First-principles data

Fr9Bi2Sb (Immm)
functional: r²SCAN
formation energy from the elements: -0.4 eV/atom

zinc metasilicate (No. 72), -2% uniaxial strain along [001]
functional: AM05
mean electronic dielectric constant ε_∞: 2.640
static refractive index n(0) averaged over directions: 1.625
measured: unstrained ZnSiO3 (amorphous): refractive index = 1.65 (at 589 nm)

C₁₂H₁₀Cl₂ZnN₂O₄ (No. 2), on the lattice of C12H10Cl2HgN2O4
functional: DSH
calculated E_gap: 5.9 eV

Mg2CoO3 (Immm)
functional: r²SCAN
remark: not the ground state
formation energy from the elements: -2.4 eV/atom

Hf₄CN₃ (No. 65), on the lattice of Ti4CN3
functional: GGA-PBEsol
calculated E_gap: 0.0 eV

CdSiF₆ (No. 148)
functional: GGA-PBEsol
effective mass of electrons: 0.58 m₀

C₇H₇Cl₂CuN₇ (No. 2)
functional: r²SCAN
magnetic moment: 0.0 μB per atom

Ca₂HfFeO₆ (No. 225), on the lattice of Ba2HfFeO6
functional: HSE12
calculated E_gap: 0.0 eV

Mg₃RuPd₂InGe₂ (No. 38)
functional: HISS
N(E) within ~0.2 eV of E_F: 0.328 states/eV per atom

NbMoSe₄ (No. 160), at 8 GPa
functional: rev-vdW-DF2
average volume per atom: 19 A^3/atom

Au4Ga3Sb (I4/mmm)
functional: PET-OMat-S (machine-learned potential)
second-order elastic constant C11: 96.70 GPa
second-order elastic constant C12: 44.55 GPa
second-order elastic constant C13: 46.54 GPa
second-order elastic constant C33: 111.8 GPa
second-order elastic constant C44: -2.39 GPa

GeCO4 (I-4)
functional: optB88-vdW
bulk modulus K: 65 GPa